DFT results

[ωB97M-V//r²SCAN+rVV10] hydroxyl-terminated α-Al2O3(0001), 15.3 bridging OH per nm², reaction O-H* + SiMe3(NHSiMe3) → O-SiMe3* + SiMe3(NH2) (first ligand exchange), 1.37 nm² cell (remark: r2SCAN+rVV10 missed its lab check on barriers): activation energy with respect to the adsorbed reactant = 2.24 eV, energy of the transition state above the separated reactants = 1.38 eV, reverse activation energy from the adsorbed products = 2.40 eV, Ea,overall incl. desorption (largest energy increase from any state to a later one) = 2.24 eV
[LAK on r²SCAN geometries] a-InGaZnO4 at a low density of 5.24 g/cm³, In atom (bonded to 5 O; 3.63 Å from the defect) at interstitial H (charge -1; as H on metal; nearest metals Zn at 1.7 Å, Zn at 1.8 Å, Ga at 3.3 Å, In at 3.5 Å and In at 3.6 Å) (remark: such values missed their lab check, which had only other elements; a learned potential made the glass; usually not the lowest form at this charge; includes a lasting rearrangement of the glass): ¹¹⁵In NMR quadrupolar coupling parameter C_Q = -333 MHz
[optB88-vdW//r²SCAN+rVV10] fully OH-covered 4H-SiC(0001) with one OH on each top Si site, reaction O-H* + MoCl5 → O-MoCl4* + HCl, 0.98 nm² cell (remark: not checked against measurements; on the hexagonally stacked one of this polytype's two terraces): reaction energy before product desorption, relative to the separated reactants = -0.59 eV, reaction energy from the separated reactants to the separated products = -0.23 eV, E_des of the gaseous product = 0.36 eV
[RPBE on rescaled rev-vdW-DF2 geometries] O substituting for one Si atom at a depth of 5.0 Å in Si/Ti-terminated TiSi(210), axes b < c < a (remark: the same calculation in rev-vdW-DF2 missed its lab check on pure metals): reaction energy for substituting O for Si, consuming H2O(g) and releasing H2(g) and Si(s) = 1.04 eV
[transition-state theory on HSE06-D3(BJ)//r²SCAN+rVV10] amorphous Si3N4, surface groups: 4.3 NH2/nm² + 4.3 NH/nm², reaction [C11H19O2]* + Mo(CO)6 → [C11H19O2]Mo(CO)5* + CO at a full inhibitor layer of 2,2,6,6-tetramethyl-3,5-heptanedione (enol) (bound by Hthd + NH2* → C11H19O2* + NH3; 1.7 per nm²), 1.16 nm² cell, gas at 10 Pa (remark: not checked against measurements; its edge-sharing tetrahedra may be unusually reactive; one patch of a glass that a learned potential made; the slab has a lower form; with estimated vibrations): log10 of net reaction events per site per second at 150 °C, disregarding competing reactions = -20.3, log10 of net reaction events per site per second at 250 °C, disregarding competing reactions = -16.5, log10 of net reaction events per site per second at 350 °C, disregarding competing reactions = -13.8
[RPBE] theta-Al2Cu, Au substitutional on Al (Au_Al) (remark: not checked against measurements): relaxation volume ΔV_rel = 1.7 Å³, formation energy sensitivity to equibiaxial tensile strain in the (001) plane, ∂E_form/∂ε = -50 meV/%, strain coefficient of the formation energy for uniaxial stress along [100], tension positive = -16 meV/%
[r2SCAN meta-GGA] amorphous mixed oxide of indium, gallium and zinc in the atomic proportions 1:2:1, O atom (bonded to 1 Ga and 2 Zn; 3.22 Å from the defect) at an O vacancy (charge +2; the missing O was bonded to 1 In and 2 Ga; nearest metals Ga at 2.1 Å, In at 2.4 Å, Ga at 2.5 Å, Ga at 3.2 Å and Ga at 3.4 Å) (remark: such values missed their lab check; a learned potential made the glass): ¹⁷O quadrupole coupling constant (C_Q) = 3.85 MHz, asymmetry parameter of the nuclear quadrupole interaction = 0.83
[transition-state theory on r²SCAN+rVV10] single Ru adatom on Ta(110) with 0.25 ML Al substituted into the top layer (remark: not checked against measurements; the added element's arrangement is assumed; the prefactor is assumed, and may be tenfold off): per-path rate constant for adatom exchange with a surface atom at 25 °C = 5e-11 s⁻¹, per-path rate constant for adatom exchange with a surface atom at 100 °C = 1.9e-06 s⁻¹, per-path rate constant for adatom exchange with a surface atom at 250 °C = 0.33 s⁻¹, per-path rate constant for adatom exchange with a surface atom at 400 °C = 260 s⁻¹
[r2SCAN meta-GGA] P_W substitutional defect at the (103) symmetric [010]-tilt grain boundary in C11b WSi2, substituting for W on the boundary plane, one solute atom per 1.00 nm² (remark: not checked against measurements): segregation energy relative to a substitutional site in bulk WSi2 (negative = favorable segregation) = -0.91 eV
[CCSD(T) with measured sublimation enthalpies and rev-vdW-DF2's formation energy of the solid] reaction Ni(CH2CHCH2)Cp(g) + 3 SiH2I2(g) → NiSi2(s) + CpH(g) + CH3CHCH2(g) + SiI2(g) + 4 HI(g): ΔH_rxn(298 K) = 1.91 eV
[PBE0-D3(BJ)] gaseous TiCl4(PMe3): Ti-L bond length (L bound through Cl) = 2.217 Å, Ti-L bond length (L bound through P) = 2.609 Å, IAO atomic charge at the Ti center = 1.14 e, Bader charge of the central Ti atom = 2.06 e
[r²SCAN ΔSCF] amorphous In-Ga-Zn oxide (In:Ga:Zn = 2:1:1), Ga atom (with a share of the trapped electrons; neighbours O at 1.85, 1.87 and 1.96 Å; nearest metal In at 2.74 Å; 3.33 Å from the defect) at interstitial H (charge -1; as a hydroxyl; nearest metals In at 2.5 Å, In at 2.7 Å, Zn at 2.7 Å, In at 2.8 Å and Ga at 3.0 Å) (remark: not checked against measurements; a learned potential made the glass; metals trap two of the electrons, and in HSE06 such forms are almost never as stable as charge +1; includes a lasting rearrangement of the glass; without the cell's charged background, about 0.2 eV higher per unit of positive charge): XPS chemical shift ΔEb of the Ga 2p level relative to its mean in the defect-free film = -0.17 eV
[PBE0-D3(BJ)//ωB97X-D3(BJ)] the gas-phase dissociative electron attachment e⁻ + ReO2Me → Re(O)Me⁻ + O (remark: not checked against measurements; a ground state's spin is unsure): Eth (thermochemical, 0 K) = 5.71 eV
[transition-state theory on r²SCAN+rVV10] bare Ru(0001) surface, reaction C5H9O2* → C4H9* + CO2 at a full inhibitor layer of pivalic acid (bound by tBuCOOH → C5H9O2* + ½ H2; 3.8 per nm²), 1.57 nm² cell (remark: this method missed its lab check on layers' densities and losses; a higher saddle may lie on the way; faster ways of decomposing weren't searched; other bonds change too; the loss may only thin the layer; with estimated vibrations): log10 of net reaction events per site per second at 150 °C, disregarding competing reactions = -3.9, log10 of net reaction events per site per second at 250 °C, disregarding competing reactions = -0.6, log10 of net reaction events per site per second at 350 °C, disregarding competing reactions = 1.6, log10 of net reaction events per site per second at 450 °C, disregarding competing reactions = 3.2
[r²SCAN with HSE06 band edges] Al2MgO4 spinel in Fd-3m, As substitutional on Mg (As_Mg), with the pure elements as reservoirs (remark: not checked against measurements): formation energy (EF = Eg/2) = 6.77 eV, stable charge state q at midgap EF = 1 e
[r2SCAN meta-GGA] rutile SnO2 in P42/mnm, Cd substitutional on Sn (Cd_Sn), charge -2 (remark: such values missed their lab check, which had only other elements): initial-state chemical shift of the Sn 3d binding energy with respect to the defect-free host, averaged over 2 atoms located 3.2 Å from the center of the defect = -1.04 eV, initial-state chemical shift of the Sn 3d binding energy with respect to the defect-free host, averaged over 3 atoms located 3.7 Å from the center of the defect = -0.74 eV
[ωB97M-V//r²SCAN+rVV10] Si(OEt)4 adsorbed on fluorinated monoclinic ZrO2(-111), with 18.0 F per nm², coverage 0.75 per nm², intact (remark: not checked against measurements; the surface is metastable, as it has a lower form; a bond of the surface opens): Ead (negative values indicate attraction to the surface) = -1.69 eV
[HSE06 on r²SCAN+rVV10 geometries] polar o-phase (Pca21) HfO2 (101) film with 8 layers of metal ions and vacuum on both sides, polar axis c, with 1 × (O replaced by NH) on each face per 36 Å² cell (remark: not checked against measurements; includes the effect of the field from its faces' net charge; it may have no barrier to the lower form; only metastable): surface excess energy per unit area, averaged over the top and bottom surfaces and referenced to the crystal and free NH3 and H2O at 0 K = 2.309 J m⁻², E_rel w.r.t. bulk monoclinic P21/c, NH3(g) and H2O(g) at 0 K = 728.0 meV per cation, E(products) − E(reactants) per O replaced by NH when the bare slab reacts with NH3 and liberates H2O = 0.876 eV
[ωB97M-V/SMD//B3LYP-D4] aqueous cleavage of the Ge-O bond of Ge(GeH3)3-OGeH3 (a cluster model of germanium's native oxide) by OH⁻, 3 further explicit waters, etchant at 1 mol/L, associative path (remark: this method missed its lab check; rough, as its top isn't a saddle): ΔG‡ at 25 °C (maximum rise in G from the reactants or any prior minimum) = 34.8 kJ/mol, log10 k (Eyring, per bond, k in s⁻¹, 25 °C, 1 M etchant) = 6.7, decimal logarithm of the second-order Eyring rate coefficient per bond in dm³ mol⁻¹ s⁻¹ at 25 °C and infinite dilution = 6.7
[rev-vdW-DF2] Ge_Rh in Rh(111) (site depth 4.3 Å) (remark: this method missed its lab check on pure metals): Ge-for-Rh substitution energy vs. solid germanium and rhodium = -0.54 eV
[r²SCAN ΔSCF on r²SCAN+rVV10 geometries] pristine Cu(111), O atom (in O2; bonded to O, and to Cu of the surface) of reacted O3 (split into O2 (on Cu) and O (on Cu)), coverage 1.14 per nm² (remark: not checked against measurements; other products may be lower): O 1s core-level shift vs. O-bonded O in gaseous O3 (adsorbate-free surface work function added to the binding energy) = -7.04 eV, ΔBE_initial(O 1s) vs O bonded to O in gas-phase O3 (adsorbate-free surface WF added) = -2.05 eV, core-hole screening component of the O 1s XPS shift relative to O-bonded O in gaseous O3 after adding the work function of the surface without the adsorbate = -4.99 eV
[r2SCAN meta-GGA] amorphous In-Ga-Zn oxide (In:Ga:Zn = 5:1:6), O vacancy (charge +1) (remark: not checked against measurements; a learned potential made the glass; such forms are almost never the stable ones; most sites may ionize in a larger cell): rms width of the whole ESR spectrum from In, Ga and H hyperfine splittings (mean of 19 sites) = 178.7 mT, square root of the second central moment of the full In, Ga and H EPR hyperfine pattern, minimum over 19 sites = 17.7 mT, σ of the entire EPR pattern (In, Ga and H hfs), max of 19 sites = 467.3 mT, 1σ variation in the total rms hyperfine broadening of the ESR spectrum by In, Ga and H nuclei over 19 sites = 135.5 mT
[optB86b-vdW on r²SCAN geometries] hexagonal Ti5Si3 in P63/mcm, Ti vacancy diffusion, self-diffusion (remark: not checked against measurements; activation energies built on it missed their lab check): Em along [001] = 2.75 eV, Em (3D), upper bound = 2.98 eV
[transition-state theory on ωB97M(2)//PBE0-D3(BJ)] gas-phase reaction POCl3 + H2O → POCl2(OH) + HCl (remark: not checked against measurements; the barrier from the reactants' complex may be much higher): lg(k′/s⁻¹) at 200 °C and 100 Pa coreactant partial pressure, pseudo-first-order = -15.1, lg(k′/s⁻¹) at 300 °C and 100 Pa coreactant partial pressure, pseudo-first-order = -12.0, lg(k′/s⁻¹) at 400 °C and 100 Pa coreactant partial pressure, pseudo-first-order = -9.8
[scalar-relativistic ωB97M-V] cobalt–technetium neutral-atom pair in isolation, lowest electronic state found, classical scattering by the repulsive part of the potential, by centre-of-mass energy (remark: not checked against measurements): MTCS at 100 eV = 3.61 Å², MTCS at 300 eV = 2.36 Å², MTCS at 1000 eV = 1.36 Å², MTCS at 3000 eV = 0.733 Å²
[r²SCAN on HSE06 geometries] Si-I, Tl on a lattice site (Tl_Si), charge 0, spin 1/2, about C3v symmetry, nucleus: Si with 4 Si at 2.35 to 2.36 Å, 7.89 Å from the atom with the most spin, mean of 3 alike (remark: probably depends on the cell's size; the isotropic part lacks core polarization): ²⁹Si isotropic hyperfine coupling constant = -3.04 MHz, anisotropic ²⁹Si hyperfine constant b (A∥ = a + 2b) = -1.55 MHz
[ωB97M-V//ωB97X-D3(BJ)] Bi(SiH3)⁺ + SiH3 dissociation channel of isolated Bi(SiH3)2⁺ (remark: not checked against measurements): dissociation energy at 0 K = 2.11 eV
[r2SCAN meta-GGA] amorphous In-Ga-Zn oxide (In:Ga:Zn = 2:2:1), O atom (bonded to 3 In and 1 Zn; 3.62 Å from the defect) at interstitial H (charge +1; as a hydroxyl; nearest metals Ga at 2.5 Å, In at 2.7 Å, Ga at 2.8 Å, Zn at 2.8 Å and In at 2.9 Å) (remark: not checked against measurements; a learned potential made the glass; without the cell's charged background, about 0.2 eV higher per unit of positive charge; with the core hole its sign may differ): ΔEB(O 1s, initial state) with respect to the pristine-film O average = 0.30 eV, ΔEB(O 1s, initial state) with respect to the same site in the defect-free cell = 0.16 eV
[HISS] F_O defect in amorphous Ga2O3, at an O site originally bonded to Ga at 1.82 Å, Ga at 1.87 Å, Ga at 2.16 Å, Fermi level at the conduction band minimum, against ½F2 and ½O2 (remark: a learned potential made the glass; not checked against measurements; one site in one model): E_f (q = +1) = 0.27 eV, E_f (q = -1) = -0.25 eV
[harmonic transition-state theory on RPBE//rev-vdW-DF2] the reaction Al(CH3)3* + ScI3* → Al(CH3)3I* + ScI2* on Al/Sc-terminated Al3Sc(111) (remark: the saddle is only one stage's, and another may be higher; DFT didn't follow the whole path): log10 of the forward rate constant in s⁻¹ at 200 °C, per site at unit coverages = 5.0, log10 of the forward rate constant in s⁻¹ at 300 °C, per site at unit coverages = 6.6, log10 of the forward rate constant in s⁻¹ at 400 °C, per site at unit coverages = 7.5
[HSE06 ΔSCF on r²SCAN geometries] alpha-SnO, vacancy-vacancy pair (V_O–V_Sn), charge 0, atom: Sn with 4 O at 2.09 to 2.32 Å, 3.8 Å from the defect (remark: such values missed their lab check, which had only other elements): Sn 3d core-level shift (CLS) referenced to the ideal bulk crystal = -0.24 eV
[RPBE//rev-vdW-DF2] decomposition CHOH* → COH* + H* over Si-terminated PtSi(011), indexed with b < a < c (remark: not checked against measurements; the surface itself rearranges): reaction energy with each species adsorbed separately = 0.37 eV